Task: estimate the r2SCAN meta-GGA result for the (20-1) surface of Y2CuGa2 (C2/m) (ending in Y over YGa).
Answer: tensile surface stress averaged over directions 1.2 N/m